DFT results

amorphous InGaZnO4 with 6.9 OH groups/nm², N atom (in C6H18N3Ti; bonded to 2 C and Ti, and to Ga of the surface) of the adsorbed product of the step O-H* + Ti(NMe2)4 → O-Ti(NMe2)3* + HNMe2, coverage 0.86 per nm²; r²SCAN ΔSCF on r²SCAN+rVV10 geometries (remark: not checked against measurements; one small patch, and a learned potential made the glass; the surface is metastable, as it has a lower form; the product may have lower forms); N 1s XPS chemical shift vs. N bonded to 2 C and Ti in gas-phase Ti[N(CH3)2]4 0.53 eV; initial-state part of the N 1s shift (relative to N bonded to 2 C and Ti in gaseous Ti(NMe2)4) 1.35 eV; final-state (screening) part of the N 1s shift (relative to N bonded to 2 C and Ti in gaseous Ti(NMe2)4) -0.82 eV
amorphous SiO2 with 4.1 OH/nm², (cyclopentadienyl)tris(dimethylamido)hafnium adsorbed, 1.45 nm² cell; r²SCAN+rVV10 (remark: not checked against measurements; one patch of a glass that a learned potential made; the slab has a lower form); molecular E_ads, negative for exothermic adsorption -1.30 eV
reaction Mo(C6H6)2(g) + 3 NH3(g) → Mo(s) + 9/2 C2H4(g) + 3 HCN(g); r²SCAN+rVV10//rev-vdW-DF2 (remark: this method missed its lab check, putting depositions too far uphill); ΔEel for the reaction 6.51 eV; free energy of reaction, ΔGr, at 200 °C and a partial pressure of 1 bar for each gas 2.88 eV; free energy of reaction, ΔGr, at 300 °C and a partial pressure of 1 bar for each gas 2.21 eV; free energy of reaction, ΔGr, at 400 °C and a partial pressure of 1 bar for each gas 1.55 eV
hydroxylated m-HfO2(-111) slab with 2.3 singly coordinated and 2.3 bridge-bonded OH groups per nm² of surface, C atom (in C3H8HfN; bonded to 3 H and C) of the adsorbed product of the step O-H* + (O)2Hf(NEtMe)2* → (O)3Hf(NEtMe)* + HNEtMe (earlier: Hf(NEtMe)4 binds at O-H and loses NEtMe as HNEtMe, then the grafted group loses NEtMe as HNEtMe to another O-H), coverage 0.76 per nm²; r²SCAN+rVV10 (remark: the product may have lower forms); smallest bonded C–H distance 1.09 angstrom; maximum bond distance r_max(C–H) 1.10 angstrom; bond distance R(C–C) 1.52 angstrom; height above the topmost non-hydrogen atom of the adsorbate-free surface 2.0 angstrom
bare Ru(0001), reaction Ru(tmm)(CO)3 → Ru(tmm)(CO)2* + CO* (Ru(tmm)(CO)3 = tricarbonyl(trimethylenemethane)ruthenium) at a full inhibitor layer of benzenethiol (bound by PhSH → C6H5* + S* + ½ H2; 1.9 per nm²), 1.57 nm² cell, gas at 10 Pa; transition-state theory on r²SCAN+rVV10 (remark: not checked against measurements; from a constrained structure, not a true saddle; the inhibitors move aside, over an unknown barrier; the top may be a constrained point on the way into the layer; with estimated vibrations); Arrhenius Ea of the reaction from the adsorbed state at 250 °C 1.19 eV; log10 of the pre-exponential factor for the reaction from the adsorbed state in s⁻¹ at 250 °C 12.8; base-10 logarithm of the unimolecular rate constant from the adsorbed state in s⁻¹ at 250 °C 1.3; log kb (base 10, backward reaction, s⁻¹) at 250 °C -5.2; log10 of the reaction probability at 250 °C -11.2